First-principles data

trigonal CoPaI6 in P-31m, no. 162; r2SCAN+U+rVV10; net spin moment: 0.00 μB/atom
triclinic CuNpF6 in P-1, no. 2; r²SCAN; net spin moment: 0.25 μB/atom
trigonal LiTlInF6 in P312, no. 149; r²SCAN; net spin moment: 0.00 μB/atom
rhombohedral K2Pu(BO3)2 in R-3m, no. 166; r²SCAN; net spin moment: 0.36 μB/atom
tetragonal MgCrRh4In2 in P4/mmm, no. 123; r²SCAN; net spin moment: 0.00 μB/atom
Rb2NiAuBr6 in I4/mmm; r2SCAN+U+rVV10; net spin moment: 0.00 μB/atom
tetragonal Ti5Fe4Zn in P4/mmm, no. 123; r²SCAN; net spin moment: 0.00 μB/atom
trigonal K3TlCo2F9 in P-3m1, no. 164; r2SCAN+U; net spin moment: 0.00 μB/atom
tetragonal Mn6FeIr in P4/mmm, no. 123; r²SCAN; net spin moment: 1.11 μB/atom
monoclinic Co5Ga in C2/m, no. 12; r²SCAN; net spin moment: 1.44 μB/atom
orthorhombic Ca28Ga11 in Imm2, no. 44; r²SCAN; net spin moment: 0.02 μB/atom
BiCuF5 in C2/c; r2SCAN+U; net spin moment: 0.00 μB/atom
orthorhombic Y6AuTe2 in Pnma, no. 62; r2SCAN+rVV10; net spin moment: 0.07 μB/atom
LaNbSn in P4/nmm; r²SCAN; net spin moment: 0.22 μB/atom
monoclinic Y2TiTe4 in C2/m, no. 12; r2SCAN+rVV10; net spin moment: 0.00 μB/atom
tetragonal Ti4MnBi2 in I4/mcm, no. 140; r²SCAN; net spin moment: 0.14 μB/atom
monoclinic nickel(II) metavanadate (NiV2O6) in C2/c, no. 15; r2SCAN+U; net spin moment: 0.22 μB/atom
orthorhombic MgCrBO4 in Pnma, no. 62; r2SCAN+U; net spin moment: 0.00 μB/atom
tetragonal V4Mo3Cr in P4/mmm, no. 123; r²SCAN; net spin moment: 0.04 μB/atom
CaLa7Mn8O24 in Pm-3m; r2SCAN+U; net spin moment: 0.78 μB/atom
monoclinic K2U2SnSe6 in C2/m, no. 12; r2SCAN+rVV10; net spin moment: 0.36 μB/atom
monoclinic Ca8In2Bi in C2/m, no. 12; r²SCAN; net spin moment: 0.12 μB/atom
monoclinic RaNiAtO6 in C2, no. 5; r2SCAN+U; net spin moment: 0.11 μB/atom
cubic Ca2Fe2O7 in Fd-3m, no. 227; r2SCAN+U; net spin moment: 0.55 μB/atom